DFT results

formula & space group & functional & remark & energy relative to the ordered R3m structure [meV per atom] \\
\hline
Zn$_2$SSe & P-4m2 & PBE & - & -2.514 \\
Li$_2$GaAlGe$_2$ & P-4m2 & r2SCAN & doubtful: it includes the strain energy of another functional's geometry & 0.697 \\